Simulation summary

MEAM (force field) gives a (110)-oriented surface of Ni2FeMn (space group Pmmm, no. 47) (8.3 Å film) a specific surface energy of 1.75 J m-2.

DFT-HSE06 predicts that Al4SbAs3 (space group P-43m, no. 215) has a calculated E_gap of 1.43 eV.

DFT (LDA) predicts that a 2D form of 2H-lead(II) iodide (space group P-3m1, no. 164) (1 layer) has a m_h* (harmonic average over directions) of 1.117 m_0.

DFT (LDA) predicts that AlCu2Co2 (space group Imm2, no. 44) (remark: doubtful: it includes the strain energy of another functional's geometry) has an enthalpy of formation of -0.09 eV atom⁻¹.

DFT-PBEsol gives Sn4NbZrS6Se6 (space group P3m1, no. 156) (remark: doubtful: it includes the strain energy of another functional's geometry) an enthalpy of formation of -0.59 eV atom⁻¹.

DFT-PBEsol predicts that a (11-20)-oriented surface of AuPd (space group R-3m, no. 166) (8.5 Å film) has a workfunction of 5.16 eV.

DFT-PBE gives GaNb6Ge (space group Pm-3, no. 200) a density of states within about 0.4 eV of the Fermi energy of 1.183 states/eV per atom and an enthalpy of mixing ΔH_mix from the Pm-3n end members Nb3Ge and Nb3Ga of -0.229 meV per atom.

DFT-r2SCAN gives a neutral As vacancy defect (Vac_As) (site 3 of 4) in AlGa4PAs4 (space group P1, no. 1) (30-atom cell) (remark: doubtful) a net spin magnetisation per cell of 0.326 μ_B and a highest spin moment of any atom of 0.050 μ_B.

PET-OMat-S+D3(BJ) (machine-learned potential) predicts that delta-MgB2H8 has an enthalpy of formation of -0.22 eV atom⁻¹.

DFT-PBEsol gives BiIn2Ag3O6 (space group C2/m, no. 12) a calculated density of 7.568 g cm⁻³, a ⟨d_NN⟩ of 2.104 Å, an a-axis lattice constant of 5.876 Å, a lattice parameter b of 10.18 Å, a c of 6.594 Å and a ∠(a, c) of the conventional cell of 107.4 degrees.

DFT-PBEsol predicts that a substitutional N impurity at the C site (N_C) (site 4 of 5) in TiSi4C5 (space group R3m, no. 160) (20% N) (remark: doubtful) has a net spin magnetisation per cell of 0.260 μ_B and a highest spin moment of any atom of 0.126 μ_B.

PBE+D3(BJ) gives a neutral W vacancy in NbWS4 (space group P-6m2) (24-atom cell) a mean radial shift ⟨Δr⟩ of the defect's first neighbours (negative if inward) of 0.037 Å and a largest displacement of a host atom of 0.083 Å.

DFT-PBEsol gives In substituting for Zn in ScZnAlO4 (space group R3m) (under -3% of biaxial strain in the (0001) plane (on the ordered crystal's own axes), 1 in 4) (remark: doubtful) a net spin magnetisation per cell of 0.125 μ_B and a highest spin moment of any atom of 0.011 μ_B.

PET-OMAD-S (machine-learned potential) gives PbCdTe2 (space group Pmn21) (remark: doubtful: it relaxed to a cell whose proportions differ from the given one's by over 8%; without LO-TO splitting) a highest optical phonon frequency at Γ of 131 cm-1.

DFT-PBEsol gives a neutral In vacancy defect (Vac_In) in Al2GaInO6 (space group R3, no. 146) (40-atom cell) a calculated width of the largest electronic gap close to E_F of 2.960 eV and a calculated highest occupied to lowest unoccupied eigenvalue gap of 0.000 eV.

DFT-PBE gives a substitutional Ge impurity at the Sb site (Ge_Sb) (6-fold site) in a sheet of antimony triselenide (Sb2Se3) (12.5% Ge) (remark: doubtful) a net spin magnetisation per cell of 0.333 μ_B and a highest spin moment of any atom of 0.056 μ_B.

DFT-r2SCAN predicts that a substitutional Ca impurity at the Na site (Ca_Na) in sodium ferrite (NaFeO2) (space group C2/m, no. 12) (1 in 8) (remark: doubtful: it includes the strain energy of another functional's geometry) has a substitutional energy of -2.15 eV.

DFT (LDA) predicts that a (010)-oriented surface of SnBaS2 (space group P2_1/c, no. 14) (17.8 Å film) has a VBM depth below vacuum of 3.83 eV.

HSE06@PBE gives a 2D form of GaInSeTe (space group P3m1, no. 156) (2 layers) a calculated E_gap of 1.11 eV.

DFT-PBE gives ZnCaF4 (space group I4_1/a, no. 88) an a-axis lattice constant of 5.339 Å and a c of 11.21 Å. Measurements on it find a = 5.323, c = 11.012 Å (scheelite type).

DFT-PBEsol gives a (10-10) surface slab of CrPtSb2 (about 7 Å thick, with Bi for the outermost Sb) a net magnetic moment μ of 0.81 μB per atom.

MACE-MPA-0 (machine-learned potential) predicts that a neutral Se vacancy defect (Vac_Se) (next to 1 Mo and 2 W) in MoWSe4 (space group Pmma, no. 51) (24-atom cell, from the pure elements) (remark: doubtful: it includes the strain energy of another functional's geometry) has a formation energy E_f of 2.67 eV.

SevenNet-l3i5 (machine-learned potential) predicts that NbZr2CN2 (space group Imm2, no. 44) has a softest optical mode frequency at q = 0 (negative if unstable) of 125.7 cm-1.

DFT-PBEsol predicts that a (010)-oriented surface of NbTi2CN2 (space group Imm2, no. 44) (6.4 Å film) (remark: doubtful) has a density of states within about 0.2 eV of the Fermi energy of 0.370 states/eV per atom.